{"formula": "rubidium tetraselenotungstate", "sg": "Pnma", "xc": "r²SCAN+rVV10", "density [g/cm3]": 4.83, "formation energy ΔEcp relative to the most competing phases [meV atom⁻¹]": -80, "cohesive energy [eV per atom]": 3.96}
{"formula": "pyrochlore yttrium dititanate", "xc": "r²SCAN+rVV10", "density [g/cm3]": 5.01, "formation energy ΔEcp relative to the most competing phases [meV atom⁻¹]": 9, "cohesive energy [eV per atom]": 7.21, "measured": "density = 5.03 g/cm³ (pyrochlore, directly measured density)"}
{"formula": "Ca4IrO6", "sg": "R-3c", "xc": "r2SCAN", "density [g/cm3]": 5.33, "formation energy ΔEcp relative to the most competing phases [meV atom⁻¹]": 31, "cohesive energy [eV per atom]": 5.54, "N(EF) [per eV per atom]": 0.07}
{"formula": "BaCa6Mg6", "sg": "Immm", "xc": "r2SCAN", "density [g/cm3]": 1.95, "formation energy ΔEcp relative to the most competing phases [meV atom⁻¹]": 48, "cohesive energy [eV per atom]": 1.96, "N(EF) [per eV per atom]": 0.90}